First-principles data

Calculations on a (001)-oriented Ba2Mg2ScBi4 surface [#12] (d_slab = 7.2 Å) with r2SCAN+SOC (remark: doubtful: it includes the strain energy of another functional's geometry) yield a surface energy σ of 0.46 J m-2.